Simulation summary

Crystal & Symmetry & Method & Enthalpy of mixing ΔH_mix from the F-43m end members HgTe and CdTe [meV/atom] \\
\hline
ordered Cd0.25Hg0.75Te & P-43m, No. 215 & PBE+D3(BJ) & -1.004 \\